DFT results

formula, symmetry, case, theory, lowest zone-center optical phonon frequency (negative if imaginary) [cm⁻¹]
MoNb2, "Fmmm, no. 69", -, GGA-PBEsol, 142.0
BrCuO2Pb2, "R-3m, no. 166", -, MACE-MPA-0 (machine-learned potential), 27.68
Au3Ni3Sn2, "Pm, no. 6", -, PET-OMat-S (machine-learned potential), 29.62
GaInPSb, R3m, -0.8% uniaxial strain along [0001], GGA-PBEsol, 45.06
C3Hf2Mo2N, "R3m, no. 160", -, PET-MAD-S 1.6 (machine-learned potential), 76.34
InGa5Al2P8, Cm, -, PET-OMat-S+D3(BJ) (machine-learned potential), 49.45
magnesium germanium nitride, "P3m1, no. 156", -, vdW-DF-C09, 150.1
marcasite-type As2Os, -, -, LDA, 130.4